amorphous InGaZnO4 (cooled at 3 K/ps), interstitial H (charge 0; as H on metal; nearest metals Zn at 1.8 Å, Ga at 2.2 Å, Zn at 2.4 Å, Zn at 2.6 Å and Ga at 2.7 Å) by r2SCAN meta-GGA (remark: not checked against measurements; a learned potential made the glass; this form is never the stable one in HSE06) => second-moment width √M_2 of the full In, Ga and H ESR hyperfine envelope 18.6 mT, residual In, Ga and H hyperfine-induced ESR width without the dominant nucleus (SD of the full spectrum about its centre) 5.7 mT, unpaired-spin participation ratio relative to the cell size (about 170 atoms) 0.032